First-principles data

CsIO6Pd in P312, (11-20) surface, 7.7 Å film by PBEsol => ionization potential (IP) 5.85 eV
CuGa2Sc2 in P4/mbm, (100) surface, 12.9 Å film by HSE06 => electronic DOS in a window of about ±0.2 eV centered on the Fermi energy 0.526 states/eV per atom
HgTeSe2, sheet by HSE12 => EA 3.61 eV
Ba2NbO6Tl in R-3, neutral Nb vacancy, 40-atom cell by r2SCAN => average displacement of first-nearest-neighbor atoms away from the defect site 0.193 angstrom, maximum host-atom displacement 0.273 angstrom